Calculated properties

- Mg3Pd2Zn4 (space group C2/m, no. 12): r2SCAN meta-GGA volume-normalized absorption cross section of a small nanosphere in water (400–700 nm) 18 μm²/μm³, volume-normalized absorption cross section of a small nanosphere in water (700–1350 nm) 2.9 μm²/μm³
- CaMgZn2Al (space group I-4m2, no. 119): r2SCAN meta-GGA volume-normalized absorption cross section of a small nanosphere in water (400–700 nm) 19 μm²/μm³, volume-normalized absorption cross section of a small nanosphere in water (700–1350 nm) 5.4 μm²/μm³